[r²SCAN] Ag4MgLa [Cmmm], neutral missing lanthanum atom: vacancy-induced change in total magnetic moment = 0.00 μ_B
[a search for surface states (r2SCAN)] CuDyPbSe3 [Pnma] (remark: 4f levels left out): computed energy depth to which empty surface states extend into the bandgap = 0.39 eV, computed band gap narrowing due to occupied surface states = 0.18 eV, computed energy range of the band gap covered by surface states = 0.57 eV
[the study of adsorption in HSE06+D4 (starting from r2SCAN's structures)] Ag3Ti (001) [P4/nmm] (remark: on one of two sides that nearly tie): ΔE_H* (HSE06+D4) = 0.04 eV
[r2SCAN+rVV10] lanthanum orthoantimonate [P21/c]: ΔHf = -2.6 eV per atom
[HSE06 with spin-orbit coupling where it matters, over all directions] TiMg6O8 [Fm-3m]: electron band mass = 3.97 m0
[HSE06] ThCs2Te3 [C2/m]: computed bandgap energy = 2.7 eV
[r²SCAN] chalcopyrite lithium indium sulfide [I-42d]: minimum site-exchange energy of two unlike atoms = 1.27 eV
[r²SCAN] Ru6MnTa5 [Immm]: ΔHf = -0.4 eV per atom
[RPBE] Ru2TaTi (110) [Fm-3m]: E_ads(H) from RPBE = -0.75 eV, RPBE Ead(OH) = -1.364 eV, RPBE adsorption energy difference ΔE_H − ΔE_OH = 0.62 eV
[GGA-PBEsol] GaCoCe [C2/m]: ΔHf = -0.6 eV per atom
[r²SCAN] MnCo8 [I4/mmm], face: (0 0 1): weighted surface energy γ̄ (Wulff shape) = 2.44 J/m^2, relative area of the most exposed facet family in the Wulff construction = 33 %, flatness of the Wulff construction = 1, particle elongation (Gibbs–Wulff construction) = 1.01, sphericity (Wulff construction) = 0.96, 5 nm particle formation energy = 0.205 eV per atom
[HSE06 with spin-orbit coupling where it matters, averaged at 300 K, over all directions] HgCu2SiTe2Se2 [C2]: avg. mh* at the HSE06 level = 0.33 m0
[r2SCAN, harmonic] Cu2CaO4 [I41/a]: min. optical phonon freq. at Γ (DFT-r2SCAN, neg. if imag.) = 172 cm⁻¹, highest zone-centre mode frequency from r²SCAN, neglecting LO–TO splitting = 688 cm⁻¹, softest cell-doubling zone-boundary phonon in r2SCAN (imaginary frequencies given as negative) = 98 cm⁻¹, r2SCAN most negative phonon frequency (0 if no imaginary modes) = 0 cm⁻¹, phonon cutoff frequency from r2SCAN = 691 cm⁻¹, r²SCAN mean phonon frequency = 375 cm⁻¹
[RPBE] ZnCo4Ti3 (11-20) [R-3m] (remark: on (11−20)): RPBE activation energy for N2 dissociation from the gas phase = 0.00 eV
[r²SCAN] Ru3Ta [P63/mmc]: net magnetization = 0.0 μB/atom
[r²SCAN] MoLaBO6 [P21/c]: D_calc = 4.90 g/cc, energy above the lowest-energy combination of other phases = 1 meV per atom, cohesive energy per atom = 6.47 eV per atom
[r²SCAN] FeV6Si [Pm-3]: average energy of a set of vacancies = 2.90 eV
[r²SCAN] Hf4AlC2 [Cmcm]: net magnetization = 0.0 μB/atom
[r²SCAN] Er2CO (10-14) [R-3m] (remark: on (10−14), next to C and Er): final-state energy for H2 dissociation onto adjacent sites (r2SCAN) = -1.15 eV
[r²SCAN] Au2Ce3Sb3 [P63/mmc]: D_calc = 8.62 g/cc, energy above the lowest-energy combination of other phases = -4 meV per atom, cohesive energy per atom = 4.44 eV per atom, DOS at EF = 0.08 per eV per atom
[HSEsol] SnBe16Zn15Te32 [I-4m2]: computed bandgap energy = 1.4 eV
[r²SCAN] Ir4YB4 [P42/nmc]: ΔHf = -0.6 eV per atom
[r²SCAN] α-tricadmium diphosphide (101): ΔE_ads of undissociated CH4 at the r²SCAN level = -0.08 eV
[r²SCAN] CsSm2CuSe4 [Cmcm] (remark: 4f moments left out): net magnetization = 0.0 μB/atom
[RPA, on RPBE's structures] Pd2BaGeAs (001) [I4mm], sites: 1: ΔE_H* (RPA) = -0.10 eV
[r²SCAN] GaFeLa2O6 [P21/c]: compression modulus = 177 GPa
[r²SCAN] In3Zr2 [P4/m]: shear elastic modulus = 54 GPa, elastic modulus (E) = 137 GPa
[r²SCAN] B2 CaCd [Pm-3m]: shear elastic modulus = 20 GPa, elastic modulus (E) = 50 GPa
[RPBE] Co6Si2B [P-62m], (11-21) surface (remark: on the CoB side of (11−21), next to Co): RPBE activation energy for H2O dissociation from the gas phase = 0.60 eV, dissociation barrier of adsorbed H2O (RPBE) = 0.96 eV, RPBE transition-state energy for H2O dissociation = 0.597 eV, DFT-RPBE energy of side-by-side H2O dissociation products = -0.19 eV
[HSE06] W3Ba2O10 [C2/m]: computed bandgap energy = 0.0 eV
[r²SCAN] NbTmSi [P4/nmm]: shear elastic modulus = 54 GPa, elastic modulus (E) = 139 GPa
[r2SCAN+U] MgMn2O9P2 [Pnma]: D_calc = 3.53 g/cc, energy above the lowest-energy combination of other phases = 47 meV per atom